Computed values

| Compound | Symmetry | System | Method | Remark | Result |
|---|---|---|---|---|---|
| CsCuAs | C2/m | - | r2SCAN+D3(BJ) | - | DOS near EF (about ±0.2 eV) 0.613 states/eV per atom |
| Ba3Ga2Ge2 | Immm | +1.2% biaxial strain parallel to (001) | r²SCAN | - | DOS near EF (about ±0.2 eV) 0.316 states/eV per atom; strain energy per atom 1.969 meV per atom; average of the two in-plane principal stresses (tension taken as positive) 0.926 GPa |
| La4PSbAs2 | Cmmm | -0.75% biaxial strain in the (001) plane | HSE06 | - | DOS near EF (about ±0.2 eV) 0.043 states/eV per atom |
| V3Cr3Sb2 | R32 | pressurized to 5 GPa | MS-PBEl | - | DOS near EF (about ±0.2 eV) 0.756 states/eV per atom |
| FeV2S6 | C2/m | - | r2SCAN+D3(BJ) | doubtful | DOS near EF (about ±0.2 eV) 0.328 states/eV per atom |
| VNb2S3Se3 | P3m1 | in the unit cell of TaNb2S3Se3 | rev-vdW-DF2 | - | DOS near EF (about ±0.2 eV) 0.631 states/eV per atom; DOS spin polarization near EF 9.07 %; maximum local spin moment 0.942 Bohr magnetons |
| NiAs-type AlAs | P63/mmc | uniaxial [0001] strain of +2% | OFR2 | - | DOS near EF (about ±0.2 eV) 0.224 states/eV per atom; mean carrier speed at the Fermi energy 5.925 10⁵ m/s; uniaxial stress (tension positive) 1.998 GPa |
| FeMoB2 | Amm2 | - | optB88-vdW | - | DOS near EF (about ±0.2 eV) 0.561 states/eV per atom; mean carrier speed at the Fermi energy 3.332 10⁵ m/s; DOS spin polarization near EF -15.26 %; maximum local spin moment 1.786 Bohr magnetons |
| Pt5Au | Cmmm | in the unit cell of Pt5Ni | LAK | - | DOS near EF (about ±0.2 eV) 1.173 states/eV per atom |
| Y2GaAl4Si | Amm2 | - | r²SCAN | - | DOS near EF (about ±0.2 eV) 0.221 states/eV per atom |
| CoZn8 | P-62m | - | LDA | - | DOS near EF (about ±0.2 eV) 0.412 states/eV per atom; DOS spin polarization near EF -38.74 %; maximum local spin moment 0.355 Bohr magnetons |
| Mn2B | I4/mcm | pressurized to 8 GPa | optB88-vdW | - | DOS near EF (about ±0.2 eV) 0.791 states/eV per atom |
| Ta2MoTe3S3 | Cm | - | rev-vdW-DF2 | - | DOS near EF (about ±0.2 eV) 0.321 states/eV per atom |
| MgTaCo2 | Fm-3m | - | HSEsol | - | DOS near EF (about ±0.2 eV) 0.387 states/eV per atom; DOS spin polarization near EF 19.02 %; maximum local spin moment 1.201 Bohr magnetons |
| HfWCSi | R3m | - | LAK | - | DOS near EF (about ±0.2 eV) 0.232 states/eV per atom; mean carrier speed at the Fermi energy 3.818 10⁵ m/s |
| Ga2AlP2As | I4/mmm | in the unit cell of In2AlP2As | r²SCAN | - | DOS near EF (about ±0.2 eV) 0.554 states/eV per atom |
| MnCo5Ga2 | I4/mmm | +2% biaxial strain parallel to (110) | r²SCAN | - | DOS near EF (about ±0.2 eV) 0.351 states/eV per atom; DOS spin polarization near EF 11.41 %; maximum local spin moment 3.327 Bohr magnetons |
| YPd5Al2 | I4/mmm | - | PBEsol | - | DOS near EF (about ±0.2 eV) 0.255 states/eV per atom |
| Mg2Pt4B | Cmmm | pressurized to 9 GPa | HSE06 | - | DOS near EF (about ±0.2 eV) 0.219 states/eV per atom |
| Sc2YB2N5 | R3m | pressurized to 1.5 GPa | PBEsol | - | DOS near EF (about ±0.2 eV) 0.447 states/eV per atom |
| FeAuPdMn | I-4m2 | - | r²SCAN | - | DOS near EF (about ±0.2 eV) 0.478 states/eV per atom; mean carrier speed at the Fermi energy 4.389 10⁵ m/s; DOS spin polarization near EF 25.05 %; maximum local spin moment 3.874 Bohr magnetons |
| Pd3Ag2Bi | Cmmm | - | HSE06 | - | DOS near EF (about ±0.2 eV) 0.316 states/eV per atom |
| Re2GaC | P63/mmc | pressurized to 10 GPa | TASK | - | DOS near EF (about ±0.2 eV) 0.694 states/eV per atom |
| Hg3SnSeTe3 | R3m | - | LDA | - | DOS near EF (about ±0.2 eV) 0.337 states/eV per atom |